{"formula": "S_Si substitution at the coincidence-site-lattice interface between tetragonal MoSi2(110) and bcc Ta(110)", "case": "Γ = 1/1.06 atoms/nm², 3:7 interface supercell, twisted by 24.7°, Ta lattice strained 1.4% and -3.1%", "xc": "r²SCAN", "remark": "not checked against measurements; an idealized interface, with no sites tried inside the Ta; the conductor would break within itself first", "substitutional-solute segregation energy to the MoSi2 fracture surface from bulk MoSi2 (negative for favorable segregation) [eV]": -2.58}